At the HSE06 level, Se at the Si position (site 1 of 2) in SiO₂ (Ibam) (on 1 of 12 sublattice sites) shows a lattice constant a of 5.123 Å, a lattice constant b of 11.16 Å, a lattice constant c of 8.650 Å, a mean distance from the doped site to its 4 nearest neighbours of 1.824 Å and a change in volume per atom of 0.955 %.
According to LDA, CdSiSbAs (I212121) (remark: doubtful: it includes the strain energy of another functional's geometry) has a formation energy of 0.0 eV/atom.
At the r²SCAN level, ScFeSi (I4/mmm) shows a density of states within about 0.2 eV of the Fermi level of 0.523 states/eV per atom, a shear modulus (Hill average) of 74.17 GPa, a Young's modulus (Hill average) of 183.4 GPa, an elastic constant C11 of 248.2 GPa, an elastic constant C12 of 43.22 GPa and an elastic constant C13 of 70.65 GPa.
According to PBEsol, Sb at the Nb position (site 1 of 2) in a sheet of Nb₂Se₃ (on 1 of 14 sublattice sites) has a density of states within about 0.4 eV of the Fermi level of 0.430 states/eV per atom.
According to PBEsol, a neutral Zn-site vacancy in RhPt₂Zn (Cmmm) (relative to the pure elements, supercell of 32 atoms) has a formation energy of 1.9 eV.
According to GW (G₀W₀@r2SCAN), orthorhombic SiAs2 (Pbam) has a computed band gap of 1.7 eV.
At the r2SCAN+D3(BJ)-ATM level, the (110) surface plane of Sr₂Ir (Fm3̄m) (film thickness 7.6 Å) shows a surface energy of 0.8 J/m2.
According to HSE06, Te at the I position (site 1 of 2) in BaSrTl₂I₆ (R3) (with 8.33% tellurium) has a computed widest gap near the Fermi level of 2.801 eV, a computed gap between filled and empty levels of 0.994 eV, a net spin moment of the cell of 1 μB and a largest spin moment on one atom of 0.707 μB.
At the PBEsol level, Cd4Se3S (P-43m) shows a volume of 27 Å³/atom.
According to optB88-vdW, a neutral P-site vacancy (site 1 of 3) in La₂Ir₃NiP₄ (P4̄m2) (40-atom supercell) has a density of states within about 0.4 eV of the Fermi level of 0.583 states/eV per atom.
According to N12, a neutral S vacancy (site 2 of 4) in Hg2Zn5S4Se3 (Cm) (42-atom cell, from the pure elements) (remark: doubtful: it includes the strain energy of another functional's geometry) has a formation energy of 3.7 eV.
At the r²SCAN level, an isolated sheet of GeBiTe₃ (P2₁/m) (1-layer) (remark: doubtful) shows a density of states within about 0.2 eV of the Fermi level of 0.419 states/eV per atom.
According to r2SCAN+rVV10, a neutral interstitial Cu atom in TiV₂MoO₁₀ (P4) (relative to the pure elements, supercell of 28 atoms) (remark: doubtful: it includes the strain energy of another functional's geometry) has a formation energy of 0.4 eV.
At the PBEsol level, the (110) surface plane of MgCu₂SiS₂Se₂ (Fmm2) (film thickness 13.8 Å) shows an ionization potential of 5.4 eV.
At the v2-sregTM level, Y3GaSi3 (Imm2) shows a density of states within about 0.4 eV of the Fermi level of 0.447 states/eV per atom.
According to PBEsol+SOC, the (112̄0) surface plane of Ce₂O₂S (P3̄m1) (film thickness 7.8 Å) has a work function of 2.1 eV.
At the r²SCAN level, the (100) surface of AgCuTeO (P4/nmm) (3.8 Å film) shows a surface energy of 0.3 J/m2.
At the r²SCAN level, BaMn2PAs (I4mm) shows a lattice constant a of 3.836 Å and a lattice constant c of 13.46 Å.
At the PBEsol level, a film with its surfaces parallel to the (001) planes of Ni₄ZnO₅ (thickness ≈ 7 Å, indexed as {110} in the underlying cubic cell, Fe substituted for the outermost Ni) shows a work function of 4.1 eV.
According to PBEsol, the (100) surface of AgSbS2 (Pnma) (12.4 Å film) has a surface energy of 0.4 J/m2.
At the PBEsol level, Ta substituting for W in Ca2FeWO6 (R3) (1 in 4) shows a density of states within about 0.4 eV of the Fermi level of 0.272 states/eV per atom, a spin polarisation near the Fermi level of -98.89 %, a net spin moment of the cell of 17 μB and a largest spin moment on one atom of 3.593 μB.
At the HSE06 level, ordered CdS₀.₂₅Te₀.₇₅ (P4̄m2) shows a computed widest gap near the Fermi level of 1.421 eV and a computed gap between filled and empty levels of 1.421 eV.
At the N12 level, a neutral Mn-site vacancy in MnAu₄Al₂ (I4/mmm) (relative to the pure elements, supercell of 28 atoms) (remark: doubtful: it includes the strain energy of another functional's geometry) shows a formation energy of 0.7 eV.
At the r²SCAN level, a neutral O-site vacancy (site 6 of 7) in BaCrP₂O₇ (P1̄) (44-atom supercell) shows a net spin moment of the cell of 16 μB and a largest spin moment on one atom of 3.334 μB.